According to r2SCAN ΔSCF, a native O interstitial in IGZO [P2/m, No. 10] (Ga and Zn ordered in rows, charge -2, atom: O with 1 Ga at 1.87 Å, 3 Zn at 1.97 to 2.19 Å and 1 O at 2.42 Å, part of the defect) (remark: such values missed their lab check) has an O 1s BE shift referenced to the mean over O sites in the pristine host of -2.23 eV, an O 1s initial-state CLS vs. site-averaged O in the defect-free host of -2.16 eV and a final-state term of the O 1s CLS (referenced to the mean of all O sites in the defect-free bulk) of -0.07 eV.
According to scalar-relativistic CCSD(T), an isolated neutral Os–Os atom pair (lowest state found, E(AB) − E(A) − E(B)) (remark: not checked against measurements) has a pair interaction energy at an interatomic distance of 0.45 Å of 7593.8 eV and a pair interaction energy at an interatomic distance of 0.5 Å of 5334.8 eV.
At the r2SCAN+rVV10 level, an N atom (in C6H18N3Sn; bonded to 2 C and Sn; accepting an H bond from O; one of 2 alike) of the adsorbed product of the step O-H* + Sn(NMe2)4 → O-Sn(NMe2)3* + HNMe2 on α-cristobalite SiO₂(101) surface with 4.9 single silanol groups per nm² (θ = 0.61 nm⁻²) (remark: the product may have lower forms) shows a N-C bond length (min) of 1.46 Å, a longest N-C bond distance of 1.47 Å, a length of the N–Sn bond of 2.05 Å, an accepted H-bond length (H···acceptor, O donor) of 1.65 Å and a height above the topmost non-hydrogen atom of the adsorbate-free surface of 1.9 Å.
According to DFT (PBEsol), D022 Al3Ti [I4/mmm] (r2SCAN structure) has a vF (Fermi-surface average) of 5.26 ×10⁵ m/s.
According to r2SCAN+rVV10, the reaction HfCp(NMe2)3 → C11H22HfN3* + H* (by C-H scission; HfCp(NMe2)3 = (cyclopentadienyl)tris(dimethylamido)hafnium) at a full inhibitor layer of butylphosphonic acid (bound by BuPO3H2 → PC4H10O3* + ½ H2; 5.7 per nm²) on clean Ru(0001) surface (cell footprint 1.57 nm²) (remark: not checked against measurements; a surface atom is drawn up, over an unknown barrier; from a constrained structure, not a true saddle; the reference layer relaxed to a lower form) has an ETS relative to the separated reactants of 7.97 eV, an energy barrier with respect to the adsorbed state of 8.61 eV and a change in transition-state energy due to the inhibitor (inhibited − uninhibited, most favorable site on each) of 11.02 eV.
According to B2GP-PLYP-D3(BJ)//ωB97X-D3(BJ), the gas-phase dissociative ionization e⁻ + SnMe3(CF3) → SnMe3⁺ + CF3 + 2 e⁻ (remark: not checked against measurements) has a 0 K thermochemical limit for the reaction of 9.30 eV.
At the PBE0-D3(BJ)//ωB97X-D3(BJ) level, the gas-phase dissociative ionization e⁻ + SiMe2(NH2) → SiMe(NH2)⁺ + CH3 + 2 e⁻ (remark: not checked against measurements) shows a 0 K thermochemical limit for the reaction of 9.96 eV.
At the ωB97M-V//ωB97X-D3(BJ) level, the product complex of the gas-phase ligand exchange Al(CH3)2Cl + AlCl3 → Al(CH3)Cl2 + Al(CH3)Cl2 (singlet state) (remark: not checked against measurements) shows an enthalpy minus the summed enthalpies of the isolated reactants, all at 298 K of -146.2 kJ mol⁻¹.
At the DFT (r2SCAN) level, the Frank partial bounding an extrinsic stacking fault in gallium arsenide [F4̄3m, No. 216] (Burgers vector 1/3⟨111⟩, line along ⟨110⟩, fault plane (111), core structure: 5/7 ring, with every atom fourfold, dipole array with cores 20 Å apart) (remark: not checked against measurements) shows a pre-logarithmic factor of the dislocation elastic energy of 0.342 eV/Å and a ΔV/L, averaged over the As and Ga cores of 1.7 Å³/Å.
At the HSE06 on r2SCAN+rVV10 geometries level, an unsupported 6-cation-layer HfO₂ (100) slab cleaved from the antipolar Pbca phase (orientation given for a 10.0 × 5.2 × 5.0 Å bulk cell, 2×1 slab cell, adsorbate-free) (remark: not checked against measurements; the k-mesh can miss a band edge) shows a bulk-referenced electron affinity (average of the two surfaces) of 3.39 eV.
According to PBEsol ΔSCF on r2SCAN+rVV10 geometries, a Cl atom (bonded to 2 Al of the surface) of reacted HfCl4 (split into Cl3Hf (on F and O) and Cl (on Al)) on amorphous Al₂O₃ with 7.2 F atoms/nm² (θ = 0.90 nm⁻²) (remark: not checked against measurements; one small patch, and a learned potential made the glass; the surface is metastable, as it has a lower form; other products may be lower) has a Cl 2p3/2 BE shift (reference: Cl attached to Hf in HfCl₄ vapor) of -0.40 eV.
According to ωB97X-D3(BJ), gaseous SiMe2 (name: dimethylsilicon) has a central atom–ligand distance d(Si–C) of 1.896 Å and an angle between two Si–C bonds of 98 degrees.
At the B3LYP-D4/C-PCM level, aqueous Si-O bond rupture in the Si(NH₂)(OH)₂-OSiH₃ cluster model of Si oxynitride with F⁻ as the etching species (3 additional explicit H₂O, etchant at 1 mol L⁻¹, associative reaction path) (remark: this method missed its lab check) shows a rise in G at 25 °C evaluated between the same two points as the ωB97M-V barrier of 73.1 kJ mol⁻¹.
According to RPBE//rev-vdW-DF2, O₂ on the (0001) surface of cobalt (remark: the same calculation in rev-vdW-DF2 missed its lab check; some starts fell apart, so it may be short-lived) has an adsorbate binding energy (negative = attractive) of -0.15 eV and a formation energy relative to H₂O(g) and H₂(g) of 4.57 eV.
According to RPBE//rev-vdW-DF2, atomic fluorine adsorbed as a layer on Ir(111) (1.03 nm² of surface per periodic cell) (remark: at best metastable in rev-vdW-DF2; a forced packing, past saturation) has a mean formation energy per adsorbate at 21.3 per nm², against F₂(g) of -0.92 eV.
At the scalar-relativistic PBE0 level, an isolated neutral Rh–I atom pair (lowest electronic state found, classical scattering, repulsive part of the potential, vs. center-of-mass energy) (remark: not checked against measurements) shows a transport cross-section σtr at E = 100 eV of 5.35 Å², a transport cross-section σtr at E = 300 eV of 3.52 Å², a transport cross-section σtr at E = 1000 eV of 1.97 Å² and a transport cross-section σtr at E = 3000 eV of 1.08 Å².
According to r2SCAN+rVV10, the band of the C-H stretch of CH2 bonded to two C (mixed with the antisymmetric C-H stretch of CH2 bonded to C and Si; one mode per cell) at the reacting site after the step Si-H* + Si(nPr)Cl3 → Si-Si(nPr)Cl2* + HCl on H-terminated Si(100)-(2×1) (one H per dimer atom) (cell covering 1.2 square nanometres) (remark: not checked against measurements; this method's intensities are noisy on Si and Ge, and weak ones by twofold or more; the product may have lower forms) has an infrared intensity per cell for polarization perpendicular to the surface of 0.4 km/mol.
At the non-spin-polarized r2SCAN+rVV10//rev-vdW-DF2 in VASP level, the reaction Al(CH3)2Cl2* → Al(CH3)2Cl* + Cl* on Al3Sc(111) (remark: the same calculation in rev-vdW-DF2 missed its lab check; these minima needn't be the lowest) shows a forward reaction barrier relative to the local minimum directly before the TS of 0.124 eV and an Ea,rev from the local minimum directly following the TS of 0.424 eV.
At the RPBE//rev-vdW-DF2 level, atomic O coadsorbed with 1.7 preadsorbed (CH₃)₃CN per nm² on Mo(110) (1.75 nm² of surface per periodic cell) (remark: the same calculation in rev-vdW-DF2 missed its lab check on clean surfaces; the clean surface's cell may differ in width) shows an adsorption energy penalty vs. the clean surface (positive = weaker binding) of -0.07 eV.
According to r2SCAN+rVV10//rev-vdW-DF2, the reaction of adsorbed Mo(NH₃)Cl to form adsorbed Mo(HCl)(NH₂) at the molybdenum/nitrogen-terminated (001) face of beta-phase Mo₂N (remark: the same calculation in rev-vdW-DF2 missed its lab check; only an estimate, as no saddle converged) has an energy barrier for the surface reaction from the adsorbed initial state of 2.15 eV.
At the ωB97M-V/C-PCM//B3LYP-D4 level, the cleavage of the Ta–O bond by HCl in water for the TaO(OH)₂-OTaO(OH)₂ cluster model of Ta₂O₅ (microsolvated by 3 additional waters, etchant at 1 mol L⁻¹ with its components already associated, alternative to the lowest-energy path found, new group first adds to the metal) (remark: this method missed its lab check; rough, as a constrained structure stands in for a saddle; the metal has fewer neighbors than in many solids, so may react far more easily than its film; the metal may hold too few waters; ωB97M-V's barriers on metals are below measured ones; forms with a further bridge, which can be much lower, were left out) shows a ΔG‡(25 °C, largest rise from reactants or any earlier minimum) of 44.3 kJ mol⁻¹.
At the r2SCAN with HSE06 band edges level, the Ta interstitial in YAG (YAG) (growth conditions chosen to minimise the dopant's formation energy, Ta chemical potential 0 eV referenced to the element) (remark: a lower state may be missing; an unsure finite-size correction; not checked against measurements) shows a formation energy at the VBM for charge state +5 of -11.46 eV, a formation energy at the VBM for charge state +4 of -8.52 eV, a formation energy at the VBM for charge state +3 of -4.65 eV and a defect formation energy at mid-gap of 3.99 eV.
According to r2SCAN+rVV10, Rh adatom on a free-standing 1H-WS₂ monolayer with a nearest-neighbour S divacancy in the top layer (adsorption geometry, approach from the underside) (remark: this method missed its lab check) has a height above the mid-plane of the sheet of -2.74 Å.
At the r2SCAN+rVV10//rev-vdW-DF2 level, SiCl₃OC(CH₃)(CHC(CH₃)(O)) on CoSi(100) terminated by both Co and Si (remark: the same calculation in rev-vdW-DF2 missed its lab check; a lower, chelated state may have been missed; the slab's lower magnetic state isn't used) shows an adsorbate binding energy (negative = attractive) of -2.42 eV and a ΔEf (references: CH₄(g), H₂O(g), SiH₄(g), HCl(g), H₂(g)) of 0.62 eV.
At the B2GP-PLYP-D3(BJ)//ωB97X-D3(BJ) level, the gas-phase dissociative ionization e⁻ + SnCl3(dmae) → SnCl2(dmae) + Cl⁺ + 2 e⁻ (dmae: 2-dimethylaminoethoxo) (remark: not checked against measurements) shows a 0 K thermochemical limit for the reaction of 16.44 eV.
According to LAK, Mo1 Ni1 P2 [P6₃/mmc, No. 194] (DFT-r2SCAN optimised crystal structure) has a vF (Fermi-surface average) of 4.76 ×10⁵ m/s.
According to r2SCAN+rVV10//rev-vdW-DF2, an adlayer of MoCp on Si-terminated hexagonal MoSi2(10-11) (1.07 nm² of surface per periodic cell) (remark: not checked against measurements; the surface itself rearranges; at best metastable in rev-vdW-DF2) has an E_f per adsorbate at 3.7 nm⁻² (average, referenced to Mo(s), CH₄(g) and H₂(g)) of 5.16 eV.
At the harmonic transition-state theory on RPBE//rev-vdW-DF2 level, the reaction Ti(cyclo[CCHCHCHCHCH])* → Ti* + cyclo[CCHCHCHCHCH]* on Si-terminated TiSi(210) (axes b < c < a) shows a log10 kf(200 °C) in s⁻¹ of -8.0, a log10 kf(300 °C) in s⁻¹ of -4.2, a log10 kf(400 °C) in s⁻¹ of -1.5 and a log10(k_rev/s⁻¹) at 300 °C, per site at unit coverages of 10.4.
According to r2SCAN+rVV10, yttrium and tantalum co-doped tetragonal-phase ZrO₂ (P42/nmc), at 12.5% and 12.5% of cation sites, respectively (zero stress, one Zr₂₄Y₄Ta₄O₆₄ special quasirandom structure (SQS)) has an effective number of nearest neighbors of O of 3.2 and an average bond length of O of 2.138 Å.
According to r2SCAN-D4/SMD//B3LYP-D4, the aqueous cleavage of the Si-Si bond of SiH-Si across the dimer of a nine-atom cage cut from Si(100) and capped with H (a cluster model of silicon) by HF (3 further explicit waters, etchant at 1 mol/L, direct path with no adduct) (remark: this method missed its lab check; in ωB97M-V/SMD it lies below a neighboring minimum, so is no barrier from that side) has a Gibbs free energy of the second transition state (H transfer) relative to the separated reactants at 25 °C of 80.8 kJ mol⁻¹.
At the HSE06 on r2SCAN geometries level, a Zn atom (bonded to 4 O; 3.66 Å from the defect) at interstitial H (charge -1; as a hydroxyl; nearest metals Zn at 2.3 Å, Zn at 2.4 Å, Zn at 2.4 Å, Zn at 2.5 Å and In at 2.8 Å) in amorphous ternary oxide containing indium and zinc in a mole ratio of 1 to 5 (remark: such values missed their lab check; a learned potential made the glass; it may ionize in a larger cell; metals trap two of the electrons, and in HSE06 such forms are almost never as stable as charge +1) shows a ⁶⁷Zn quadrupolar coupling constant C_Q of 28.9 MHz.
At the DFT (PBEsol) level, ZrO₂ (polar orthorhombic Pca2₁) doped with Y on 6.25% of the cation sublattice and charge-balanced by vacancies on 1.56% of O sites (one Zr₃₀Y₂O₆₃ quasi-random supercell as a single-domain (001) film, equibiaxial strain of -2%, Voigt axes set with 1 on the long axis and 3 on the polarization vector counted from the fluorite structure) (remark: not checked against measurements) shows a piezoelectric coefficient e31 of -0.31 C m⁻², a piezoelectric coefficient e32 of -1.83 C m⁻², a piezoelectric coefficient e15 of 0.03 C m⁻² and a piezoelectric coefficient e24 of 0.89 C m⁻².